Computed values

When Sb substituting for S (site 1 of 4) in Mg2Pb5S7 [C2/m] (1 in 21) is calculated with r2SCAN meta-GGA, the lattice constant a is 7.097 Å, the lattice constant b is 4.053 Å, the lattice constant c is 23.88 Å, the mean distance from the doped site to its 6 nearest neighbours is 3.024 Å and the change in volume per atom is 1.790 %.